Simulation summary

crystal	symmetry	system	functional	remark	isotropic ⁹¹Zr hyperfine coupling a [MHz]
HZO (HfZrO4)	#7	La-C pair (La_{Zr}–C_{O}), polar orthorhombic phase, Hf and Zr in alternate (001) planes, charge 0, spin 1/2, on the O site with 1 Hf and 2 Zr at a mean 2.11 Å, about C1 symmetry, nucleus: Zr with 7 O at 2.00 to 2.45 Å and 1 C at 2.18 Å, 2.18 Å from the atom with the most spin	HSE	the isotropic part is numerically unsure by about 3 MHz; the isotropic part lacks core polarization	-8.59
hexagonal La2O3	P-3m1	Zr on La's site next to a vacancy of O, charge -2, spin 3/2, on the O site with 4 La at a mean 2.39 Å, about C3v symmetry, nucleus: Zr with 3 O at 2.06 Å, part of the defect, 3.42 Å from the atom with the most spin	PBEsol on HSE06 geometries	hardly checked against measurements for such a metal; the isotropic part is numerically unsure by about 3 MHz; the isotropic part lacks core polarization	34.3
monoclinic zirconium dioxide	-	Ta-Mg pair (Ta_{Zr}–Mg_{Zr}), charge -2, spin 1/2, about C1 symmetry, nucleus: Zr with 7 O at 2.06 to 2.28 Å, 3.45 Å from the atom with the most spin	PBEsol on HSE06 geometries	hardly checked against measurements for such a metal; the isotropic part is numerically unsure by about 3 MHz; the isotropic part lacks core polarization	-12.9
ZrSiO4	I41/amd	La on Zr's site next to N on O's site, charge +1, spin 1/2, about C1 symmetry, nucleus: Zr with 8 O at 2.08 to 2.33 Å, 4.25 Å from the atom with the most spin	HSE	a lower, rearranged state exists; the isotropic part is numerically unsure by about 3 MHz; the isotropic part lacks core polarization	-11.1
cubic carbon (C)	#227	substitutional Zr atom, charge -1, spin 1/2, about D2d symmetry, nucleus: Zr with 12 C at 1.93 to 2.60 Å, part of the defect and with the most spin	r²SCAN on HSE06 geometries	hardly checked against measurements for such a metal; much of the isotropic part may be the PAW potential's error; the isotropic part is numerically unsure by about 3 MHz; the orbital term is left out, and may be large; the isotropic part lacks core polarization; in a test radical the isotropic part was over 25% off the all-electron value	-0.27
cubic yttria	#206	vacancy-Zr pair (V_{O}–Zr_{Y}), charge 0, spin 1/2, on the Y site with 6 O at a mean 2.28 Å, about C1 symmetry, nucleus: Zr with 5 O at 2.08 to 2.32 Å, part of the defect and with the most spin	DD-PBE0 on HSE06 geometries	the isotropic part is numerically unsure by about 3 MHz; the isotropic part lacks core polarization	-20.4
ferroelectric orthorhombic hafnia	-	Zr-Ti pair (Zr_{Hf}–Ti_{Hf}), charge +1, spin 1/2, about C1 symmetry, nucleus: Zr with 7 O at 2.01 to 2.51 Å, part of the defect, 4.68 Å from the atom with the most spin	PBEsol on HSE06 geometries	hardly checked against measurements for such a metal; a lower, rearranged state exists; the isotropic part is numerically unsure by about 3 MHz; the electron may be partly the host's own; the isotropic part lacks core polarization	0.58
alpha-quartz silicon dioxide	-	Li-Zr pair (Li_{i}–Zr_{Si}), charge 0, spin 1/2, about C2 symmetry, nucleus: Zr with 4 O at 1.95 to 2.08 Å, part of the defect and with the most spin	r²SCAN on HSE06 geometries	hardly checked against measurements for such a metal; much of the isotropic part may be the PAW potential's error; the isotropic part is numerically unsure by about 3 MHz; the orbital term is left out, and may be large; the isotropic part lacks core polarization; in a test radical the isotropic part was over 25% off the all-electron value	-280
aluminum nitride (AlN)	-	Zr-Si pair (Zr_{Al}–Si_{Al}), charge +1, spin 1/2, about C1 symmetry, nucleus: Zr with 5 N at 2.03 to 2.73 Å, part of the defect and with the most spin	HSE	hardly checked against measurements for such a metal; much of the isotropic part may be the PAW potential's error; the isotropic part is numerically unsure by about 3 MHz; the orbital term is left out, and may be large; the isotropic part lacks core polarization	78.7